| Compound | Space group | Case | Method | Result |
|---|---|---|---|---|
| LuRe₂C₂ | Cmcm, orthorhombic | - | r²SCAN | net magnetic moment μ 0.0 μB/atom |
| Ba₁₂Ni₇ | R3̄m, rhombohedral | - | r²SCAN | average volume per atom 43 Å³ per atom |
| Ba₂CuO₂Cl | R3̄m, rhombohedral | - | HSE | calculated E_gap 3.9 eV |
| CaCo2Ge2 | I4/mmm | (001) surface, no spin | GGA-PBE | γ_surf 1.1 J/m^2 |